Relaxed structures from a DFT study of these cases:
- Mg on Ga's site with added H near the interface of pseudomorphic Al0.25Ga0.75N on GaN(0001)
- Mg on Ga's site near the interface of pseudomorphic Al0.25Ga0.75N on GaN(0001)

They can include metastable forms and reference structures, such as a clean host or a free molecule. Learned potentials proposed many of the starting structures, and made any amorphous part.

A periodic cell (Al20Ga139MgN160, charge +1), relaxed in HSE06:
320
Lattice="12.7344 0 0 0 11.0283 0 0 0 25.7721" pbc="T T T"
N 0.001 1.839 0.709
N 3.184 1.838 0.665
N 6.368 1.841 0.709
N 9.551 1.838 0.665
N 1.59 4.593 0.707
N 4.778 4.594 0.709
N 7.957 4.594 0.711
N 11.144 4.593 0.709
N 0 7.352 0.665
N 3.184 7.354 0.709
N 6.368 7.352 0.666
N 9.55 7.353 0.709
N 1.594 10.107 0.708
N 4.774 10.107 0.709
N 7.961 10.108 0.709
N 11.141 10.107 0.709
Ga 1.598 0.92 1.327
Ga 4.772 0.922 1.324
Ga 7.965 0.921 1.327
Ga 11.139 0.921 1.325
Ga 0.001 3.675 1.338
Ga 3.184 3.671 1.325
Ga 6.368 3.676 1.34
Ga 9.552 3.67 1.327
Ga 1.588 6.434 1.324
Ga 4.781 6.436 1.326
Ga 7.955 6.435 1.328
Ga 11.147 6.435 1.326
Ga 0.002 9.184 1.327
Ga 3.184 9.19 1.34
Ga 6.368 9.184 1.325
Ga 9.552 9.189 1.339
N 1.593 0.919 3.288
N 4.774 0.922 3.284
N 7.96 0.92 3.289
N 11.138 0.92 3.285
N 3.183 3.676 3.286
N 6.367 3.676 3.297
N 9.549 3.673 3.289
N 12.733 3.677 3.295
N 1.588 6.432 3.284
N 4.777 6.434 3.287
N 7.955 6.434 3.29
N 11.141 6.433 3.287
N 0 9.188 3.288
N 3.182 9.191 3.296
N 6.367 9.188 3.287
N 9.549 9.189 3.295
Ga 3.184 1.839 3.922
Ga 6.365 1.837 3.923
Ga 9.549 1.837 3.926
Ga 12.731 1.836 3.919
Ga 1.59 4.595 3.923
Ga 4.772 4.596 3.922
Ga 7.958 4.596 3.924
Ga 11.139 4.595 3.923
Ga 3.18 7.35 3.919
Ga 12.732 7.35 3.923
Ga 6.364 7.353 3.926
Ga 9.549 7.351 3.924
Ga 1.588 10.11 3.932
Ga 4.775 10.112 3.918
Ga 7.956 10.11 3.922
Ga 11.14 10.11 3.92
N 3.192 1.843 5.872
N 6.371 1.839 5.882
N 9.552 1.837 5.884
N 12.729 1.84 5.872
N 1.592 4.592 5.881
N 4.778 4.596 5.88
N 7.961 4.596 5.883
N 11.141 4.592 5.88
N -0.001 7.343 5.872
N 3.184 7.344 5.871
N 6.368 7.354 5.884
N 9.551 7.351 5.882
N 1.592 10.109 5.89
N 4.784 10.114 5.871
N 7.96 10.11 5.88
N 11.137 10.112 5.872
Ga 1.598 0.932 6.53
Ga 4.779 0.919 6.52
Ga 7.962 0.918 6.522
Ga 11.148 0.915 6.523
Ga 0.002 3.674 6.523
Ga 3.189 3.677 6.522
Ga 6.371 3.676 6.521
Ga 9.553 3.674 6.522
Ga 1.594 6.433 6.521
Ga 4.777 6.433 6.522
Ga 7.962 6.433 6.522
Ga 11.145 6.43 6.523
Ga 3.2 9.184 6.528
Ga 6.37 9.192 6.522
Ga 9.555 9.19 6.523
Ga 12.727 9.18 6.533
N 1.592 1.014 8.442
N 3.264 9.145 8.443
N 12.654 9.144 8.443
N 4.775 0.923 8.474
N 7.957 0.92 8.475
N 11.14 0.918 8.475
N 3.192 3.698 8.474
N 6.368 3.676 8.477
N 9.543 3.67 8.475
N 12.723 3.689 8.477
N 1.587 6.435 8.473
N 4.784 6.426 8.473
N 7.954 6.431 8.475
N 11.124 6.415 8.474
N 6.38 9.193 8.473
N 9.533 9.19 8.476
Ga 0.002 1.839 9.118
Ga 3.167 1.849 9.113
Ga 6.36 1.837 9.122
Ga 9.547 1.835 9.12
Ga 1.585 4.599 9.119
Ga 4.774 4.598 9.125
Ga 7.955 4.595 9.122
Ga 11.126 4.592 9.125
Ga 3.182 7.356 9.118
Ga 6.361 7.357 9.118
Ga 9.543 7.353 9.12
Ga 12.71 7.358 9.112
Mg 1.578 10.111 9.111
Ga 4.769 10.106 9.118
Ga 7.952 10.116 9.126
Ga 11.14 10.098 9.117
N 3.183 1.844 11.066
N 6.366 1.837 11.072
N 9.549 1.838 11.067
N 12.731 1.838 11.072
N 1.591 4.597 11.07
N 4.773 4.599 11.074
N 7.96 4.597 11.072
N 11.135 4.595 11.074
N 3.182 7.349 11.072
N 9.547 7.35 11.071
N 6.365 7.355 11.066
N 12.727 7.35 11.066
N 4.778 10.113 11.072
N 7.954 10.113 11.074
N 11.139 10.11 11.072
N 1.586 10.113 11.15
Ga 1.597 0.908 11.726
Ga 4.771 0.921 11.717
Ga 7.961 0.921 11.721
Ga 11.145 0.918 11.718
Ga 0.001 3.675 11.708
Ga 3.183 3.675 11.719
Ga 6.367 3.677 11.709
Ga 9.55 3.672 11.721
Ga 1.588 6.438 11.716
Ga 4.776 6.438 11.72
Ga 7.956 6.435 11.719
Ga 11.145 6.436 11.72
Ga 0.013 9.194 11.725
Ga 3.173 9.199 11.713
Ga 6.365 9.19 11.721
Ga 9.553 9.19 11.709
N 1.62 0.948 13.687
N 4.744 0.938 13.673
N 7.987 0.937 13.674
N 11.111 0.937 13.674
N 3.183 3.646 13.674
N 9.547 3.641 13.674
N 6.366 3.677 13.65
N 12.731 3.679 13.65
N 11.168 6.45 13.674
N 1.559 6.452 13.673
N 4.805 6.451 13.674
N 7.926 6.451 13.673
N 3.191 9.187 13.663
N 6.367 9.157 13.674
N 9.547 9.191 13.65
N 12.724 9.151 13.687
Al 3.181 1.842 14.285
Ga 6.364 1.84 14.296
Al 9.549 1.838 14.282
Ga 12.732 1.842 14.299
Ga 1.587 4.596 14.296
Ga 4.775 4.596 14.296
Ga 7.955 4.595 14.297
Ga 11.141 4.595 14.296
Ga 3.181 7.354 14.299
Al 6.365 7.354 14.282
Ga 9.548 7.355 14.297
Al 12.73 7.352 14.284
Ga 1.59 10.11 14.285
Ga 4.772 10.11 14.299
Ga 7.958 10.109 14.297
Ga 11.138 10.108 14.299
N 3.185 1.841 16.176
N 9.549 1.839 16.173
N 6.367 1.874 16.248
N 1.56 4.578 16.248
N 4.805 4.579 16.248
N 7.927 4.579 16.248
N 11.17 4.578 16.248
N 6.366 7.353 16.173
N 9.549 7.388 16.248
N 12.732 7.35 16.176
N 1.62 10.093 16.245
N 7.988 10.093 16.248
N 12.731 1.875 16.251
N 3.182 7.386 16.251
N 4.746 10.094 16.251
N 11.109 10.093 16.251
Al 6.366 3.677 16.85
Al 3.181 9.192 16.847
Ga 1.598 0.923 16.85
Ga 4.768 0.925 16.855
Ga 7.965 0.924 16.854
Ga 11.133 0.924 16.855
Ga 3.182 3.669 16.855
Ga 9.549 3.668 16.854
Al 12.733 3.677 16.85
Ga 1.583 6.437 16.855
Ga 4.782 6.438 16.855
Ga 7.95 6.438 16.854
Ga 11.148 6.438 16.855
Ga 0 9.183 16.851
Ga 6.366 9.183 16.855
Al 9.549 9.191 16.851
N 6.366 3.677 18.74
N 12.733 3.677 18.741
N 3.182 9.191 18.739
N 9.549 9.19 18.741
N 1.623 0.939 18.808
N 4.742 0.939 18.81
N 7.99 0.938 18.809
N 11.108 0.938 18.81
N 3.182 3.64 18.81
N 9.549 3.639 18.809
N 1.558 6.452 18.81
N 4.807 6.452 18.81
N 7.925 6.452 18.809
N 11.173 6.452 18.81
N 6.366 9.153 18.81
N 12.733 9.153 18.808
Ga -0.001 1.846 19.411
Al 3.182 1.839 19.41
Ga 6.366 1.846 19.412
Al 9.55 1.838 19.411
Ga 1.584 4.592 19.412
Ga 4.781 4.592 19.412
Ga 7.951 4.592 19.412
Ga 11.148 4.592 19.412
Ga 3.182 7.361 19.411
Al 6.366 7.353 19.411
Ga 9.549 7.36 19.412
Al 12.733 7.353 19.41
Ga 1.597 10.106 19.41
Ga 4.767 10.106 19.411
Ga 7.964 10.106 19.412
Ga 11.135 10.105 19.411
N 3.183 1.838 21.3
N 9.55 1.838 21.301
N -0.001 7.352 21.301
N 6.367 7.352 21.301
N -0.001 1.875 21.37
N 6.367 1.876 21.371
N 1.559 4.577 21.371
N 4.807 4.577 21.37
N 7.926 4.577 21.37
N 11.174 4.577 21.37
N 3.183 7.39 21.37
N 9.55 7.389 21.371
N 1.623 10.091 21.369
N 4.742 10.091 21.37
N 7.99 10.091 21.371
N 11.109 10.091 21.37
Ga 1.598 0.923 21.968
Ga 4.767 0.923 21.968
Ga 7.966 0.923 21.969
Ga 11.135 0.923 21.968
Al -0.001 3.676 21.97
Ga 3.183 3.667 21.968
Al 6.367 3.676 21.971
Ga 9.55 3.668 21.969
Ga 1.584 6.438 21.968
Ga 4.782 6.438 21.969
Ga 7.951 6.437 21.969
Ga 11.149 6.438 21.969
Ga -0.001 9.182 21.968
Al 3.183 9.19 21.97
Ga 6.366 9.182 21.969
Al 9.55 9.19 21.971
N 1.625 0.939 23.928
N 4.741 0.939 23.929
N 7.993 0.939 23.929
N 11.108 0.938 23.929
N 3.183 3.636 23.928
N 9.55 3.636 23.929
N -0.001 3.676 23.866
N 6.367 3.676 23.867
N 1.557 6.453 23.928
N 4.809 6.453 23.929
N 7.924 6.452 23.929
N 11.176 6.453 23.929
N -0.001 9.15 23.928
N 3.183 9.19 23.866
N 6.367 9.151 23.929
N 9.55 9.19 23.867
Ga 0 1.842 24.523
Al 3.183 1.838 24.533
Ga 6.367 1.843 24.523
Al 9.55 1.838 24.534
Ga 1.587 4.592 24.522
Ga 4.779 4.593 24.523
Ga 7.954 4.593 24.524
Ga 11.146 4.592 24.523
Al -0.001 7.352 24.533
Ga 3.183 7.357 24.523
Al 6.367 7.352 24.534
Ga 9.55 7.356 24.523
Ga 1.595 10.107 24.522
Ga 4.77 10.107 24.523
Ga 7.962 10.107 24.523
Ga 11.138 10.106 24.523

A periodic cell (Al20Ga139HMgN160), relaxed in r2SCAN:
321
Lattice="12.7344 0 0 0 11.0283 0 0 0 25.7721" pbc="T T T"
N 0.001 1.839 0.717
N 3.179 1.837 0.671
N 6.367 1.841 0.709
N 9.547 1.84 0.664
N 1.588 4.594 0.707
N 4.777 4.594 0.709
N 7.956 4.595 0.712
N 11.141 4.594 0.71
N 3.183 7.357 0.717
N 6.367 7.352 0.664
N 9.547 7.354 0.709
N 12.732 7.356 0.671
N 1.592 10.109 0.718
N 4.77 10.107 0.716
N 7.959 10.11 0.709
N 11.142 10.107 0.717
Ga 1.595 0.918 1.349
Ga 4.771 0.924 1.331
Ga 7.962 0.923 1.336
Ga 11.133 0.924 1.332
Ga 3.182 3.673 1.333
Ga 6.366 3.676 1.348
Ga 9.548 3.67 1.337
Ga 12.732 3.679 1.345
Ga 1.585 6.434 1.331
Ga 4.782 6.436 1.333
Ga 7.952 6.436 1.338
Ga 11.143 6.436 1.333
Ga 0.002 9.187 1.349
Ga 6.368 9.183 1.332
Ga 9.547 9.189 1.345
Ga 3.178 9.193 1.361
N 1.592 0.914 3.313
N 4.778 0.924 3.282
N 7.96 0.92 3.29
N 11.133 0.923 3.283
N 3.183 3.68 3.285
N 6.368 3.675 3.298
N 9.547 3.674 3.291
N 12.732 3.682 3.293
N 1.588 6.428 3.282
N 4.782 6.432 3.285
N 7.956 6.434 3.293
N 11.137 6.433 3.286
N 0.005 9.191 3.313
N 3.177 9.193 3.32
N 6.371 9.185 3.284
N 9.546 9.187 3.292
Ga 3.193 1.846 3.919
Ga 6.369 1.838 3.93
Ga 9.547 1.839 3.934
Ga 12.722 1.845 3.916
Ga 1.591 4.593 3.931
Ga 4.777 4.595 3.928
Ga 7.959 4.596 3.932
Ga 11.137 4.596 3.929
Ga 3.185 7.337 3.914
Ga 12.731 7.34 3.919
Ga 6.367 7.352 3.934
Ga 9.548 7.352 3.931
Ga 4.788 10.115 3.913
Ga 7.958 10.11 3.928
Ga 11.131 10.115 3.916
Ga 1.591 10.11 3.979
N 6.37 1.838 5.885
N 9.546 1.838 5.887
N 3.207 1.859 5.863
N 12.709 1.858 5.862
N 1.591 4.59 5.886
N 4.784 4.592 5.881
N 7.958 4.596 5.886
N 11.131 4.594 5.882
N 3.191 7.317 5.859
N 12.726 7.32 5.864
N 6.368 7.354 5.888
N 9.548 7.354 5.886
N 4.806 10.12 5.859
N 7.959 10.113 5.88
N 11.114 10.12 5.862
N 1.593 10.109 5.987
Ga 4.779 0.921 6.524
Ga 7.958 0.918 6.526
Ga 11.137 0.921 6.526
Ga 1.59 1.02 6.484
Ga 3.192 3.689 6.529
Ga 6.37 3.672 6.526
Ga 9.546 3.674 6.527
Ga 12.723 3.689 6.529
Ga 1.591 6.429 6.524
Ga 4.786 6.421 6.528
Ga 7.958 6.432 6.527
Ga 11.13 6.422 6.53
Ga 3.274 9.137 6.48
Ga 12.648 9.141 6.486
Ga 6.381 9.192 6.529
Ga 9.538 9.192 6.53
N 1.59 1.046 8.426
N 3.302 9.12 8.421
N 12.628 9.128 8.428
Mg 1.603 10.106 8.357
N 4.772 0.919 8.478
N 7.957 0.919 8.481
N 11.143 0.918 8.48
N 3.195 3.696 8.482
N 6.371 3.668 8.482
N 9.544 3.67 8.481
N 12.719 3.696 8.484
N 1.59 6.437 8.478
N 4.791 6.415 8.48
N 7.958 6.43 8.481
N 11.125 6.418 8.482
N 6.387 9.193 8.48
N 9.533 9.193 8.484
Ga 0.005 1.848 9.109
Ga 3.175 1.849 9.107
Ga 6.364 1.832 9.117
Ga 9.55 1.834 9.115
Ga 1.591 4.599 9.112
Ga 4.784 4.594 9.12
Ga 7.958 4.593 9.118
Ga 11.129 4.595 9.12
Ga 3.197 7.348 9.106
Ga 6.368 7.355 9.111
Ga 9.547 7.354 9.115
Ga 12.72 7.353 9.108
Ga 4.781 10.099 9.107
Ga 7.958 10.113 9.121
Ga 11.142 10.099 9.111
H 1.505 10.147 10.301
N 3.18 1.843 11.072
N 6.362 1.834 11.076
N 9.548 1.837 11.072
N 12.73 1.841 11.077
N 1.59 4.599 11.075
N 4.774 4.596 11.078
N 7.958 4.596 11.076
N 11.131 4.596 11.079
N 3.182 7.348 11.074
N 6.364 7.355 11.069
N 9.546 7.352 11.076
N 12.727 7.351 11.073
N 4.775 10.112 11.074
N 7.952 10.115 11.079
N 11.139 10.111 11.079
N 1.575 10.116 11.304
Ga 4.769 0.921 11.715
Ga 7.957 0.922 11.716
Ga 11.138 0.921 11.716
Ga 3.183 3.683 11.714
Ga 6.365 3.674 11.704
Ga 9.545 3.672 11.716
Ga 12.727 3.684 11.703
Ga 1.586 6.436 11.714
Ga 4.778 6.431 11.713
Ga 7.953 6.435 11.712
Ga 11.134 6.43 11.715
Ga 3.226 9.164 11.734
Ga 6.367 9.19 11.714
Ga 9.54 9.192 11.704
Ga 1.589 0.988 11.765
Ga 12.671 9.155 11.769
N 4.738 0.938 13.678
N 7.985 0.938 13.677
N 11.108 0.938 13.68
N 1.618 0.95 13.708
N 3.18 3.643 13.677
N 9.545 3.64 13.677
N 6.363 3.676 13.653
N 12.729 3.679 13.653
N 1.555 6.454 13.678
N 4.802 6.453 13.676
N 7.923 6.452 13.675
N 11.168 6.452 13.678
N 12.719 9.15 13.711
N 3.184 9.188 13.672
N 6.362 9.156 13.676
N 9.544 9.192 13.654
Al 3.185 1.846 14.294
Ga 6.363 1.84 14.293
Al 9.545 1.839 14.281
Ga 12.722 1.846 14.307
Ga 1.587 4.596 14.293
Ga 4.773 4.597 14.292
Ga 7.954 4.596 14.292
Ga 11.136 4.596 14.293
Ga 3.18 7.348 14.302
Al 12.727 7.345 14.295
Al 6.363 7.354 14.279
Ga 9.545 7.354 14.293
Ga 1.587 10.111 14.303
Ga 4.775 10.113 14.302
Ga 7.953 10.111 14.293
Ga 11.128 10.114 14.308
N 3.183 1.841 16.184
N 9.546 1.839 16.175
N 6.364 1.875 16.25
N 4.803 4.579 16.25
N 7.924 4.579 16.249
N 12.73 7.349 16.185
N 6.363 7.354 16.174
N 12.728 1.877 16.259
N 1.557 4.578 16.251
N 11.169 4.578 16.25
N 3.179 7.387 16.256
N 9.546 7.39 16.25
N 1.618 10.093 16.256
N 4.741 10.094 16.255
N 7.985 10.093 16.25
N 11.104 10.094 16.26
Al 6.363 3.677 16.849
Ga 1.594 0.926 16.858
Ga 4.768 0.924 16.859
Ga 7.961 0.924 16.854
Ga 11.13 0.925 16.861
Ga 3.18 3.673 16.858
Ga 9.546 3.67 16.854
Al 12.73 3.679 16.854
Ga 1.582 6.436 16.86
Ga 4.779 6.438 16.856
Ga 7.948 6.438 16.853
Ga 11.142 6.436 16.858
Al 3.18 9.191 16.853
Ga 6.364 9.184 16.856
Al 9.544 9.191 16.854
Ga 12.729 9.183 16.858
N 6.363 3.677 18.74
N 12.731 3.678 18.744
N 3.18 9.191 18.743
N 9.546 9.191 18.744
N 1.621 0.94 18.813
N 4.739 0.939 18.814
N 7.988 0.939 18.811
N 11.105 0.94 18.815
N 3.18 3.64 18.813
N 9.547 3.639 18.81
N 1.555 6.453 18.814
N 4.805 6.454 18.811
N 7.922 6.453 18.81
N 11.171 6.453 18.813
N 6.363 9.153 18.811
N 12.73 9.153 18.813
Al 3.18 1.839 19.415
Ga 6.364 1.846 19.416
Al 9.547 1.839 19.415
Ga 12.731 1.846 19.417
Ga 1.583 4.593 19.419
Ga 4.778 4.593 19.416
Ga 7.949 4.593 19.414
Ga 11.144 4.593 19.417
Ga 3.18 7.36 19.417
Al 6.364 7.353 19.414
Ga 9.546 7.36 19.416
Al 12.73 7.353 19.416
Ga 1.594 10.107 19.417
Ga 4.766 10.107 19.417
Ga 7.96 10.107 19.416
Ga 11.133 10.107 19.417
N 3.18 1.839 21.303
N 9.548 1.839 21.303
N 6.364 7.353 21.302
N 12.732 7.353 21.303
N 6.364 1.877 21.372
N 12.732 1.877 21.373
N 1.556 4.577 21.375
N 4.805 4.577 21.372
N 7.923 4.577 21.37
N 11.172 4.577 21.373
N 3.18 7.392 21.373
N 9.548 7.391 21.372
N 1.622 10.091 21.373
N 4.739 10.091 21.373
N 7.989 10.091 21.372
N 11.107 10.091 21.373
Ga 1.595 0.923 21.977
Ga 4.766 0.923 21.977
Ga 7.962 0.924 21.975
Ga 11.133 0.923 21.977
Ga 3.181 3.669 21.976
Al 6.364 3.677 21.975
Ga 9.547 3.67 21.975
Al 12.731 3.676 21.977
Ga 1.582 6.439 21.977
Ga 4.779 6.438 21.976
Ga 7.949 6.437 21.974
Ga 11.146 6.438 21.976
Al 3.18 9.191 21.978
Ga 6.364 9.184 21.976
Al 9.548 9.191 21.977
Ga 12.731 9.184 21.977
N 1.624 0.939 23.933
N 4.737 0.939 23.933
N 7.992 0.94 23.929
N 11.106 0.939 23.933
N 3.181 3.635 23.931
N 9.548 3.637 23.929
N 6.365 3.677 23.866
N 12.731 3.675 23.868
N 1.554 6.455 23.933
N 4.807 6.455 23.931
N 7.921 6.453 23.928
N 11.176 6.455 23.931
N 3.18 9.191 23.87
N 6.364 9.151 23.931
N 9.549 9.191 23.868
N 12.733 9.151 23.933
Ga -0.001 1.842 24.536
Al 3.18 1.838 24.544
Ga 6.366 1.844 24.531
Al 9.548 1.839 24.54
Ga 1.586 4.593 24.53
Ga 4.777 4.593 24.531
Ga 7.953 4.594 24.533
Ga 11.143 4.593 24.532
Ga 3.182 7.359 24.536
Al 6.366 7.352 24.54
Ga 9.547 7.357 24.531
Al 12.732 7.354 24.545
Ga 1.593 10.108 24.538
Ga 4.768 10.107 24.536
Ga 7.96 10.108 24.531
Ga 11.138 10.107 24.536

A periodic cell (Al20Ga139HMgN160, charge +2), relaxed in r2SCAN:
321
Lattice="12.7344 0 0 0 11.0283 0 0 0 25.7721" pbc="T T T"
N 0.004 1.837 0.715
N 3.182 1.835 0.67
N 6.37 1.84 0.706
N 9.55 1.838 0.663
N 1.591 4.593 0.705
N 4.779 4.592 0.707
N 7.958 4.593 0.709
N 11.144 4.592 0.707
N 6.371 7.35 0.662
N 0 7.354 0.67
N 3.185 7.356 0.715
N 9.55 7.352 0.707
N 1.594 10.107 0.716
N 4.772 10.105 0.714
N 7.962 10.108 0.707
N 11.144 10.105 0.714
Ga 1.599 0.916 1.342
Ga 4.776 0.922 1.323
Ga 7.967 0.921 1.329
Ga 11.137 0.922 1.325
Ga 0.003 3.677 1.337
Ga 3.186 3.671 1.325
Ga 6.371 3.674 1.341
Ga 9.552 3.668 1.33
Ga 1.589 6.432 1.324
Ga 4.787 6.434 1.325
Ga 7.957 6.434 1.331
Ga 11.147 6.434 1.326
Ga 0.006 9.185 1.342
Ga 6.372 9.181 1.325
Ga 9.552 9.187 1.337
Ga 3.183 9.191 1.353
N 1.593 0.913 3.309
N 4.779 0.923 3.277
N 7.96 0.919 3.286
N 11.134 0.922 3.279
N 3.184 3.679 3.281
N 6.369 3.675 3.294
N 9.548 3.672 3.287
N 12.732 3.681 3.289
N 1.589 6.427 3.279
N 4.784 6.431 3.281
N 7.957 6.433 3.289
N 11.137 6.431 3.282
N 0.005 9.19 3.309
N 3.178 9.192 3.316
N 6.372 9.184 3.28
N 9.546 9.186 3.288
Ga 3.193 1.845 3.913
Ga 6.368 1.837 3.925
Ga 9.546 1.838 3.93
Ga 12.721 1.843 3.91
Ga 1.59 4.592 3.926
Ga 4.776 4.594 3.923
Ga 7.957 4.595 3.928
Ga 11.135 4.595 3.924
Ga 3.183 7.336 3.908
Ga 12.73 7.338 3.914
Ga 6.367 7.351 3.929
Ga 9.547 7.351 3.927
Ga 4.787 10.115 3.908
Ga 7.957 10.109 3.923
Ga 11.13 10.114 3.911
Ga 1.589 10.109 3.974
N 6.373 1.837 5.88
N 9.549 1.837 5.882
N 3.21 1.858 5.857
N 12.711 1.857 5.857
N 1.593 4.589 5.881
N 4.786 4.591 5.876
N 7.961 4.595 5.882
N 11.133 4.592 5.877
N 3.193 7.314 5.854
N 12.728 7.318 5.859
N 6.371 7.353 5.883
N 9.551 7.353 5.882
N 4.81 10.12 5.854
N 7.962 10.112 5.876
N 11.116 10.119 5.857
N 1.596 10.107 5.982
Ga 4.784 0.92 6.522
Ga 7.963 0.917 6.525
Ga 11.142 0.92 6.525
Ga 1.595 1.02 6.48
Ga 3.196 3.688 6.527
Ga 6.375 3.672 6.525
Ga 9.55 3.672 6.526
Ga 12.727 3.687 6.527
Ga 1.595 6.427 6.523
Ga 4.791 6.419 6.527
Ga 7.963 6.43 6.526
Ga 11.134 6.42 6.529
Ga 3.279 9.135 6.474
Ga 12.652 9.138 6.482
Ga 6.386 9.19 6.527
Ga 9.543 9.19 6.528
N 1.59 1.049 8.419
N 3.309 9.116 8.412
N 12.626 9.127 8.421
Mg 1.604 10.104 8.36
N 4.772 0.918 8.473
N 7.958 0.918 8.476
N 11.143 0.918 8.476
N 3.195 3.697 8.476
N 6.371 3.669 8.477
N 9.544 3.669 8.476
N 12.72 3.694 8.479
N 1.59 6.437 8.473
N 4.791 6.416 8.475
N 7.958 6.429 8.476
N 11.126 6.416 8.477
N 6.388 9.192 8.475
N 9.534 9.192 8.479
Ga 0.002 1.846 9.116
Ga 3.172 1.85 9.113
Ga 6.362 1.832 9.121
Ga 9.548 1.834 9.12
Ga 1.588 4.599 9.117
Ga 4.782 4.593 9.125
Ga 7.957 4.593 9.123
Ga 11.126 4.593 9.125
Ga 3.193 7.346 9.113
Ga 6.366 7.355 9.117
Ga 9.545 7.353 9.12
Ga 12.716 7.353 9.113
Ga 4.78 10.101 9.113
Ga 7.956 10.113 9.126
Ga 11.14 10.1 9.117
H 1.497 10.149 10.297
N 3.18 1.842 11.068
N 6.363 1.833 11.072
N 9.549 1.836 11.069
N 12.731 1.84 11.074
N 1.591 4.599 11.071
N 4.776 4.595 11.075
N 7.959 4.595 11.073
N 11.132 4.595 11.075
N 3.183 7.347 11.07
N 6.366 7.354 11.066
N 9.547 7.351 11.072
N 12.728 7.351 11.069
N 4.776 10.111 11.07
N 7.953 10.114 11.075
N 11.14 10.11 11.075
N 1.576 10.116 11.298
Ga 4.771 0.92 11.721
Ga 7.96 0.921 11.722
Ga 11.141 0.92 11.723
Ga 3.186 3.682 11.72
Ga 6.369 3.674 11.711
Ga 9.547 3.671 11.722
Ga 12.73 3.683 11.709
Ga 1.588 6.435 11.72
Ga 4.781 6.43 11.72
Ga 7.956 6.433 11.719
Ga 11.137 6.429 11.721
Ga 3.227 9.163 11.739
Ga 6.37 9.189 11.72
Ga 9.543 9.191 11.71
Ga 1.591 0.986 11.771
Ga 12.675 9.155 11.775
N 1.619 0.95 13.707
N 4.74 0.937 13.676
N 7.986 0.937 13.675
N 11.109 0.937 13.678
N 3.181 3.643 13.675
N 9.547 3.64 13.675
N 6.365 3.675 13.652
N 12.73 3.678 13.652
N 1.557 6.453 13.676
N 4.803 6.452 13.674
N 7.925 6.451 13.673
N 11.169 6.451 13.676
N 12.72 9.149 13.71
N 3.185 9.187 13.67
N 6.363 9.155 13.674
N 9.546 9.191 13.653
Al 3.186 1.845 14.298
Ga 6.364 1.838 14.298
Al 9.546 1.838 14.286
Ga 12.723 1.845 14.312
Ga 1.588 4.596 14.299
Ga 4.774 4.596 14.298
Ga 7.955 4.595 14.297
Ga 11.137 4.595 14.299
Ga 3.181 7.347 14.307
Al 12.729 7.344 14.299
Al 6.364 7.353 14.284
Ga 9.546 7.353 14.298
Ga 1.588 10.11 14.309
Ga 4.776 10.112 14.307
Ga 7.954 10.109 14.299
Ga 11.129 10.113 14.313
N 3.185 1.84 16.185
N 9.548 1.838 16.176
N 6.365 1.873 16.25
N 4.805 4.578 16.25
N 7.926 4.577 16.249
N 12.732 7.348 16.186
N 6.365 7.353 16.174
N 12.73 1.875 16.259
N 1.559 4.577 16.251
N 11.171 4.577 16.25
N 3.181 7.386 16.256
N 9.549 7.388 16.25
N 1.62 10.092 16.256
N 4.744 10.092 16.256
N 7.987 10.091 16.25
N 11.107 10.093 16.26
Ga 1.597 0.924 16.86
Ga 4.77 0.923 16.862
Ga 7.963 0.922 16.857
Ga 11.132 0.924 16.863
Ga 3.183 3.671 16.86
Al 6.366 3.676 16.852
Ga 9.548 3.668 16.856
Al 12.732 3.678 16.856
Ga 1.585 6.434 16.863
Ga 4.781 6.436 16.858
Ga 7.951 6.437 16.856
Ga 11.145 6.435 16.86
Al 3.183 9.19 16.856
Ga 6.366 9.182 16.858
Al 9.547 9.189 16.856
Ga 12.731 9.182 16.86
N 6.365 3.675 18.742
N 12.732 3.677 18.746
N 3.182 9.19 18.745
N 9.548 9.189 18.745
N 1.623 0.938 18.814
N 4.741 0.937 18.815
N 7.99 0.938 18.812
N 11.107 0.938 18.816
N 3.182 3.639 18.814
N 9.549 3.638 18.811
N 1.557 6.451 18.816
N 4.807 6.452 18.812
N 7.924 6.452 18.811
N 11.172 6.452 18.814
N 6.365 9.152 18.813
N 12.732 9.152 18.814
Al 3.182 1.838 19.415
Ga 6.365 1.844 19.415
Al 9.548 1.838 19.414
Ga 12.732 1.844 19.416
Ga 1.584 4.592 19.418
Ga 4.779 4.591 19.415
Ga 7.951 4.591 19.413
Ga 11.145 4.591 19.416
Ga 3.182 7.358 19.416
Al 6.365 7.351 19.414
Ga 9.548 7.358 19.415
Al 12.732 7.351 19.415
Ga 1.595 10.105 19.416
Ga 4.768 10.105 19.416
Ga 7.962 10.105 19.415
Ga 11.134 10.105 19.416
N 3.183 1.837 21.305
N 9.55 1.837 21.304
N 0 7.352 21.305
N 6.366 7.351 21.303
N 0 1.874 21.374
N 6.366 1.875 21.373
N 1.559 4.575 21.376
N 4.808 4.576 21.373
N 7.926 4.575 21.371
N 11.175 4.575 21.374
N 3.183 7.389 21.374
N 9.55 7.389 21.373
N 1.624 10.089 21.374
N 4.742 10.089 21.374
N 7.991 10.089 21.373
N 11.11 10.089 21.374
Ga 1.598 0.921 21.972
Ga 4.769 0.921 21.973
Ga 7.965 0.922 21.97
Ga 11.136 0.921 21.973
Al 0 3.674 21.973
Ga 3.184 3.667 21.971
Al 6.367 3.675 21.971
Ga 9.55 3.668 21.97
Ga 1.585 6.437 21.973
Ga 4.781 6.436 21.971
Ga 7.953 6.435 21.97
Ga 11.149 6.436 21.971
Ga 0 9.182 21.972
Al 3.183 9.189 21.974
Ga 6.367 9.182 21.971
Al 9.551 9.189 21.973
N 1.625 0.937 23.932
N 4.739 0.937 23.933
N 7.992 0.938 23.928
N 11.108 0.937 23.933
N 3.183 3.634 23.931
N 9.549 3.636 23.929
N 6.367 3.676 23.866
N 12.733 3.674 23.869
N 1.556 6.454 23.933
N 4.808 6.453 23.931
N 7.923 6.451 23.928
N 11.177 6.453 23.931
N 6.365 9.15 23.931
N 0 9.15 23.933
N 3.182 9.19 23.87
N 9.55 9.19 23.868
Ga 0 1.84 24.528
Al 3.181 1.836 24.537
Ga 6.366 1.841 24.523
Al 9.549 1.837 24.533
Ga 1.587 4.592 24.522
Ga 4.778 4.591 24.523
Ga 7.954 4.592 24.525
Ga 11.144 4.592 24.523
Ga 3.182 7.356 24.528
Al 6.366 7.351 24.533
Ga 9.548 7.354 24.523
Al 12.732 7.353 24.538
Ga 1.593 10.106 24.529
Ga 4.769 10.105 24.527
Ga 7.961 10.107 24.523
Ga 11.139 10.105 24.528
